Computed values

- monoclinic BiSb3S3Te3 (No. 6), ultrathin sheet, 1 monolayer: HISS+SOC (remark: doubtful) electron affinity 4.4 eV
- orthorhombic CaH2F4 (No. 70): HSE06 theoretical largest energy gap near the Fermi level 9.986 eV, theoretical energy gap between occupied and unoccupied states 9.986 eV
- triclinic Ni3P (No. 1), substitutional chlorine impurity at the phosphorus site (Cl(P)), 1/8 substitution: HSE06 near-Fermi-level density of states (DOS, window half-width ≈ 0.4 eV) 0.360 states/eV per atom
- V5Al3 (I-4m2), (100) surface, 5.5 Å film: r²SCAN surface energy σ 2.4 J m⁻²
- tetragonal CaHfZrIr2 (No. 119): HSE06 (remark: doubtful: it includes the strain energy of another functional's geometry) mixing energy relative to CaHf2Ir2 and CaZr2Ir2 in the I4/mmm structure 1.337 meV/atom
- orthorhombic BaAu2SnS4 (No. 20), substitutional indium impurity at the tin site (In(Sn)), 1/4 substitution: optB88-vdW substitution energy E_sub 0.0 eV
- (001) orthorhombic MgZrCo surface (No. 63), 11.9 Å thin film: BEEF-vdW near-Fermi-level density of states (DOS, window half-width ≈ 0.2 eV) 0.877 states/eV per atom
- orthorhombic CoNiGe4 (No. 69), substitutional aluminum impurity at the germanium site (Al(Ge)), 1/16 substitution: LDA near-Fermi-level density of states (DOS, window half-width ≈ 0.4 eV) 0.394 states/eV per atom
- (101) tetragonal Mn2NiAl3 surface (No. 123), 8.0 Å thin film: LDA workfunction 4.0 eV
- SrRu2SiP (I4mm), neutral Sr vacancy, 25-atom cell: r²SCAN near-Fermi-level density of states (DOS, window half-width ≈ 0.4 eV) 0.458 states/eV per atom
- (11-20) trigonal CsSnSbBr6 surface (No. 149), 11.2 Å thin film: N12-SX electron affinity 3.6 eV
- triclinic TaNb2Si4Ge2 (No. 1): WC theoretical bandgap energy 0.0 eV
- Ti4RuPd (P4/mmm), (101) surface, 8.7 Å film: MACE-MPA-0 (machine-learned potential) surface energy σ 2.2 J m⁻²
- BaSr2RhO5 (Immm), (010) surface, 8.9 Å film: PBEsol workfunction 4.0 eV
- (11-20) trigonal VMo3Ga2C2 surface (No. 156), 7.5 Å thin film: r²SCAN surface energy σ 2.4 J m⁻²
- Ti4MoSi3 (Cmmm), neutral O interstitial, 32-atom cell, from the pure elements: HSE06 (remark: doubtful: it includes the strain energy of another functional's geometry) formation energy -3.4 eV
- Al4CO4 (Cmc21), Nb substituting for Al (site 3 of 3), 4.17% Nb: PBEsol total spin moment per cell 2 μ_B
- (10-10) hexagonal Ba5Ca surface (No. 189), 6.4 Å thin film: HSE06 (remark: doubtful: the cells may differ in a second way, such as a distortion that only some of them made, so their differences needn't come from the stated change) near-Fermi-level density of states (DOS, window half-width ≈ 0.2 eV) 1.423 states/eV per atom
- monoclinic InGa3Se3S (No. 6): HSE06+D3 average electron effective mass 0.17 m0
- (100) tetragonal La3CoBi surface (No. 140), 7.4 Å thin film: r²SCAN (remark: doubtful) near-Fermi-level density of states (DOS, window half-width ≈ 0.2 eV) 0.605 states/eV per atom
- Sc4BiSe3 (Pmmm): PBEsol near-Fermi-level density of states (DOS, window half-width ≈ 0.4 eV) 0.567 states/eV per atom
- BaMg7Al5 (Cm): HSE06 near-Fermi-level density of states (DOS, window half-width ≈ 0.4 eV) 0.330 states/eV per atom
- Ga5Al3As7Sb (Pm), Sn substituting for Al (site 1 of 3), 1 in 6: HSE06 (remark: doubtful) substitution energy E_sub 2.0 eV
- (110) monoclinic Hf4ZrC2N3 surface (No. 12), 9.1 Å thin film: r²SCAN nearest-neighbor distance averaged over all atoms 2.143 Å, slab thickness d between the centres of the outermost atoms 8.303 Å, minimum distance between any two atoms 2.031 Å